We ran r2SCAN ΔSCF on r2SCAN+rVV10 geometries on a surface Zn atom (bonded to 3 O and 2 F; 1.4 Å below the adsorbate-free surface's top heavy atom) beside intact adsorbed EtSH on wurtzite ZnO(10-10) face after fluorination to 11.9 F atoms per nm² (areal coverage of 0.75 per square nanometer) (remark: its lab check passed, but had no case like this; the surface is metastable, as it has a lower form; its calibration, in a metal, may not carry over; a bond of the surface opens) and found that its Zn 2p3/2 core ionization energy (relative to the vacuum level of the surface with no adsorbate, calibrated using one experimental peak) is 1028.03 eV.